* BSi₂Sb (space group I4̄2d, No. 122): r2SCAN meta-GGA elastic constant C33 166.1 GPa, elastic constant C44 92.43 GPa, Poisson's ratio (Hill) 0.191, isotropic aggregate VP 6.860 km/s, polycrystalline transverse sound velocity 4.241 km/s, elastic Debye temperature θD 526.3 K
* ScSb₂InO₆ (space group R3, No. 146): r2SCAN meta-GGA (remark: doubtful) elastic constant C33 101.7 GPa, elastic constant C44 21.22 GPa, highest Γ-point phonon frequency of the simulation cell 728.1 cm-1, Poisson's ratio (Hill) 0.339, isotropic aggregate VP 4.856 km/s, polycrystalline transverse sound velocity 2.397 km/s
* BaSrAu₂ (space group P4/mmm, No. 123): DFT (PBEsol) elastic constant C33 65.54 GPa, elastic constant C44 18.07 GPa, direction-averaged ωp 4.897 eV, in-plane Drude plasma frequency 4.857 eV, ħω_p,c 4.976 eV, orientationally averaged ρλ figure of merit 13.42 10⁻¹⁶ Ω m²
* TiMoVCrC2 (space group P4mm): HSE06 hybrid DFT elastic constant C33 513.4 GPa, elastic constant C44 148.0 GPa, Poisson's ratio (Hill) 0.238, isotropic aggregate VP 8.615 km/s, polycrystalline transverse sound velocity 5.050 km/s, elastic Debye temperature θD 751.3 K
* BaAgZnAs2 (space group I-4m2): DFT (PBEsol) elastic constant C33 70.21 GPa, elastic constant C44 17.13 GPa, direction-averaged ωp 3.807 eV, in-plane Drude plasma frequency 3.254 eV, ħω_p,c 4.723 eV, orientationally averaged ρλ figure of merit 21.57 10⁻¹⁶ Ω m²
* BaPdPbSi2 (space group I4mm): DFT (PBEsol) elastic constant C33 114.3 GPa, elastic constant C44 38.84 GPa, Poisson's ratio (Hill) 0.293, isotropic aggregate VP 4.033 km/s, polycrystalline transverse sound velocity 2.181 km/s, elastic Debye temperature θD 256.2 K
* Ga2TeSe (space group R3m): optB88-vdW elastic constant C33 41.90 GPa, elastic constant C44 12.67 GPa, Poisson's ratio (Hill) 0.259
* CdBi₂PbO₆ (space group R3, No. 146): DFT (PBEsol) elastic constant C33 92.49 GPa, elastic constant C44 27.06 GPa, Poisson's ratio (Hill) 0.372, isotropic aggregate VP 3.618 km/s, polycrystalline transverse sound velocity 1.633 km/s, elastic Debye temperature θD 221.8 K
* Sc₄Zn₃Ga (space group R3̄m, No. 166): DFT (PBEsol) elastic constant C33 188.3 GPa, elastic constant C44 43.40 GPa, Poisson's ratio (Hill) 0.253, isotropic aggregate VP 5.440 km/s, polycrystalline transverse sound velocity 3.127 km/s, elastic Debye temperature θD 394.5 K
* LiBaSF (space group P4/nmm, No. 129): DFT (PBEsol) elastic constant C33 61.63 GPa, elastic constant C44 34.13 GPa, Poisson's ratio (Hill) 0.257, isotropic aggregate VP 4.548 km/s, polycrystalline transverse sound velocity 2.602 km/s, elastic Debye temperature θD 321.2 K
* Pd₂AuIn₂ (space group P3m1, No. 156): DFT (PBEsol) elastic constant C33 247.2 GPa, elastic constant C44 14.72 GPa, direction-averaged ωp 6.408 eV, in-plane Drude plasma frequency 7.064 eV, ħω_p,c 4.835 eV, orientationally averaged ρλ figure of merit 11.00 10⁻¹⁶ Ω m²
* CuIn4AlS8 (space group P-42m): DFT (PBEsol) elastic constant C33 48.26 GPa, elastic constant C44 26.90 GPa, Poisson's ratio (Hill) 0.269, isotropic aggregate VP 3.885 km/s, polycrystalline transverse sound velocity 2.184 km/s, elastic Debye temperature θD 252.7 K